{"formula": "Ti5Co3", "sg": "P63/mcm", "case": "neutral Co vacancy, 32-atom cell", "xc": "GGA-PBEsol", "density of states within about 0.4 eV of the Fermi level [states/eV per atom]": 1.202}